{"formula": "Cl-covered Rh(100) at a coverage of 7.0 Cl atoms/nm², starting from the clean surface", "case": "1.15 nm² cell", "xc": "r2SCAN+rVV10", "remark": "from a provisional projection; its electronic state is in doubt; r2SCAN+rVV10's magnetism here may be an artefact", "initial mean ICOHP of intact Rh–Rh backbonds, surface Rh later bonded to 2 added Cl [eV]": -1.33, "mean ICOHP of the intact Rh–Rh back bonds after modification, for surface Rh bonded to 2 added Cl [eV]": -1.19}